Calculated properties

Within r²SCAN, LiSbF4 (space group P213) is found to have a ΔE(VB1–VB2) of 0.00 eV.